DFT results

Task: estimate the r²SCAN on HSE06 geometries result for selenium at the oxygen position in quartz (silicon dioxide) (P3221, No. 154) (charge -1, spin 1/2, about C1 symmetry, nucleus: O with 2 Si at 1.60 to 1.69 Å, 1.69 Å from the atom with the most spin) (remark: this charge is never the stable one; in a test radical the isotropic part was over 25% off the all-electron value).
Answer: isotropic ¹⁷O hyperfine coupling a -108 MHz and axial ¹⁷O hyperfine coupling b (A∥ = a + 2b) -17.9 MHz

Task: estimate the PBEsol on HSE06 geometries result for a hafnium vacancy adjacent to an oxygen vacancy in baddeleyite-type hafnium dioxide (charge -1, spin 1/2, on the O site with 3 Hf at a mean 2.08 Å, about C1 symmetry, nucleus: O with 2 Hf at 1.93 to 1.98 Å, 2.79 Å from the atom with the most spin) (remark: this charge is never the stable one).
Answer: isotropic ¹⁷O hyperfine coupling a -11.5 MHz, axial ¹⁷O hyperfine coupling b (A∥ = a + 2b) -11.9 MHz, quadrupole coupling eQVzz/h of ¹⁷O 1.46 MHz and net spin on the atom (in its Voronoi cell) 0.077 electrons